Simulation summary

a-InGaZnO₄ (cooling rate 270 K/ps), O atom (bonded to 1 In, 2 Ga and 1 Zn; 2.83 Å from the defect) at an O vacancy holding one H (charge -1; as H on metal; the missing O was bonded to 2 In and 1 Ga; nearest metals Zn at 1.5 Å, In at 1.9 Å, Zn at 2.1 Å, Zn at 2.6 Å and Ga at 3.0 Å) by LAK on r2SCAN geometries (remark: such values missed their lab check; a learned potential made the glass; metals trap two of the electrons, and in HSE06 such forms are almost never as stable as charge +1; includes a lasting rearrangement of the glass) -> ¹⁷O quadrupolar coupling constant C_Q -2.94 MHz